DFT results

fragmentation of surface-bound Co(CH₂CHCH₂)(CO)₃ into Co(CO)₃ and CH₂CHCH₂ adsorbates on Si-terminated CoSi₂(111) after preadsorption of 6.1 × 10¹⁴ Co atoms/cm², cell cross-section 1.49 nm^2 by harmonic transition-state theory on RPBE//rev-vdW-DF2 (remark: a bond is so stretched that an adsorbate may be little more than its pieces; the barrier may be far too high, as the path may not begin at the reactant's lowest pose; a lower path, on which other bonds change too, may exist; only an estimate, as no saddle converged; may be too fast, as any rise to the separated fragments isn't counted) → log10 k_f(200 °C) in s⁻¹ -0.6, log10 k_f(300 °C) in s⁻¹ 1.6, log10 k_f(400 °C) in s⁻¹ 3.1
adsorbed CH₃NH → adsorbed CH₂NH + adsorbed H on η2-CuAl(001) with Al/Cu termination, lattice axes labelled so that b < c < a by harmonic transition-state theory on rev-vdW-DF2 (remark: this method missed its lab check on barriers; the saddle is mainly another motion than the bond's breaking) → log10 k_f(200 °C) in s⁻¹ 1.3, log10 k_f(300 °C) in s⁻¹ 3.4, log10 k_f(400 °C) in s⁻¹ 4.8, log10 of the reverse rate constant in s⁻¹ at 300 °C, per site at unit coverages 5.5
reaction cyclo[CH₂CH₂CH₂CH₂CH₂]* → cyclo[CH₂CH₂CH₂CH₂CH]* + H* on Al-terminated Ni₂Al₃(101̄1) by harmonic transition-state theory on optB88-vdW//rev-vdW-DF2 (remark: the same calculation in rev-vdW-DF2 missed its lab check on barriers) → log10 k_f(200 °C) in s⁻¹ 2.3, log10 k_f(300 °C) in s⁻¹ 3.9, log10 k_f(400 °C) in s⁻¹ 5.0, log10 of the reverse rate constant in s⁻¹ at 300 °C, per site at unit coverages -0.6, log₁₀ of the surface reaction probability per collision from the gas phase at 300 °C -7.4
ring ligand detachment from adsorbed Ti(cyclo[CCHCHCHCH]) to form Ti* and cyclo[CCHCHCHCH]* on the mixed N–Ti termination of TiN(100) by harmonic transition-state theory on optB88-vdW//rev-vdW-DF2 (remark: the same calculation in rev-vdW-DF2 missed its lab check on barriers) → log10 k_f(200 °C) in s⁻¹ -16.5, log10 k_f(300 °C) in s⁻¹ -11.2, log10 k_f(400 °C) in s⁻¹ -7.5, log10 of the reverse rate constant in s⁻¹ at 300 °C, per site at unit coverages 8.8
elementary step AlI₃* → AlI₂* + I* on the Al termination of Al₃Ti(110) at 15.0 nm⁻² F precoverage, cell cross-section 1.4 nm^2 by harmonic transition-state theory on r2SCAN+rVV10//rev-vdW-DF2 (remark: the same calculation in rev-vdW-DF2 missed its lab check on clean surfaces' barriers; the surface itself rearranges; it may split as it lands; the layer has a lower arrangement that the search missed; the layer rearranges into a higher form than its reference, and a lower one may exist; may include a further rebuilding of the surface; only an estimate, as no saddle converged; may be too fast, as any rise to the separated fragments isn't counted) → log10 k_f(200 °C) in s⁻¹ -2.8, log10 k_f(300 °C) in s⁻¹ -0.1, log10 k_f(400 °C) in s⁻¹ 1.7
the reaction H2O* → OH* + H* on Ir(211) precovered with 1.8 CH2CHCH2 per nm², 1.09 nm² cell by harmonic transition-state theory on optB88-vdW//rev-vdW-DF2 (remark: the same calculation in rev-vdW-DF2 missed its lab check on clean surfaces' barriers) → log10 k_f(200 °C) in s⁻¹ 9.2, log10 k_f(300 °C) in s⁻¹ 9.8, log10 k_f(400 °C) in s⁻¹ 10.2, log10 of the reverse rate constant in s⁻¹ at 300 °C, per site at unit coverages 2.9
reaction Ni(acac)2* → Ni(CH3C(O)CC(CH3)O)(acac)* + H* on Al/Ni-terminated NiAl(110) precovered with 1.2 acac per nm², 1.64 nm² cell, acac: acetylacetonate by harmonic transition-state theory on r2SCAN+rVV10//rev-vdW-DF2 (remark: the same calculation in rev-vdW-DF2 missed its lab check on clean surfaces' barriers; the barrier may be far too high, as the path may not begin at the reactant's lowest pose; may be too fast, as any rise to the separated fragments isn't counted) → log10 k_f(200 °C) in s⁻¹ -8.3, log10 k_f(300 °C) in s⁻¹ -4.7, log10 k_f(400 °C) in s⁻¹ -2.1
the reaction Rh(EtCp)(cod)* → Rh(cyclo[CH2CH2CHCHCH2CHCHCH])(EtCp)* + H* on Rh(111) precovered with 5.7 NH per nm², 1.57 nm² cell, cod: 1,5-cyclooctadiene by harmonic transition-state theory on rev-vdW-DF2 (remark: this method missed its lab check on clean surfaces' barriers; may be too fast, as any rise to the separated fragments isn't counted) → log10 k_f(200 °C) in s⁻¹ 3.1, log10 k_f(300 °C) in s⁻¹ 4.8, log10 k_f(400 °C) in s⁻¹ 6.0
the reaction Hf(N(CH3)2)3Cp(NH)* + H* → Hf(N(CH3)2)2Cp(NH)* + HN(CH3)2* on Hf/N-terminated HfN(100) by harmonic transition-state theory on optB88-vdW//rev-vdW-DF2 (remark: the same calculation in rev-vdW-DF2 missed its lab check on barriers; a much lower path may exist; only an estimate, as no saddle converged) → log₁₀(k_1/s⁻¹), forward step, per site with θ = 1 for each adsorbed reactant, T = 200 °C -8.6, log₁₀(k_1/s⁻¹), forward step, per site with θ = 1 for each adsorbed reactant, T = 300 °C -4.9, log₁₀(k_1/s⁻¹), forward step, per site with θ = 1 for each adsorbed reactant, T = 400 °C -2.3, log10 of the reverse rate constant in s⁻¹ at 300 °C, per site at unit coverages -1.7
the reaction Ru(acac)2(CO)2* → Ru(CH3C(O)CHC(CH2)O)(acac)(CO)2* + H* on Ru(0001) precovered with 12.6 Si per nm², 1.59 nm² cell, acac: acetylacetonate by harmonic transition-state theory on r2SCAN+rVV10//rev-vdW-DF2 (remark: the same calculation in rev-vdW-DF2 missed its lab check on clean surfaces' barriers; the surface itself rearranges; an adsorbed state may be short-lived; the layer has a lower arrangement that the search missed; the search may have missed a lower arrangement of the layer; DFT didn't follow the whole path; may be too fast, as any rise to the separated fragments isn't counted) → log10 k_f(200 °C) in s⁻¹ 6.4, log10 k_f(300 °C) in s⁻¹ 7.2, log10 k_f(400 °C) in s⁻¹ 7.7
reaction MoH2Cp2* + H* → MoHCp2* + H2* on Mo(111) by harmonic transition-state theory on r2SCAN+rVV10//rev-vdW-DF2 (remark: the same calculation in rev-vdW-DF2 missed its lab check on barriers; an adsorbate's ring lies on the surface, and has nearly left its metal; the barrier may be far too high, as the path may not begin at the reactant's lowest pose) → log₁₀(k_1/s⁻¹), forward step, per site with θ = 1 for each adsorbed reactant, T = 200 °C -20.6, log₁₀(k_1/s⁻¹), forward step, per site with θ = 1 for each adsorbed reactant, T = 300 °C -14.8, log₁₀(k_1/s⁻¹), forward step, per site with θ = 1 for each adsorbed reactant, T = 400 °C -10.6
SiCl₄* dissociation to SiCl₃* + Cl* over Cl-precovered (4.8 nm⁻²), Si-terminated tetragonal WSi₂(112), cell cross-section 1.24 nm^2 by harmonic transition-state theory on r2SCAN+rVV10//rev-vdW-DF2 (remark: the same calculation in rev-vdW-DF2 missed its lab check on clean surfaces' barriers; the barrier may be too high, as the path starts above the reactants' lowest state; the surface itself rearranges; the layer rearranges into a higher form than its reference, and a lower one may exist) → log10 k_f(200 °C) in s⁻¹ -7.6, log10 k_f(300 °C) in s⁻¹ -4.2, log10 k_f(400 °C) in s⁻¹ -1.7, log₁₀ of the reaction probability per gas-surface collision at 300 °C, without blocking by the layer -17.8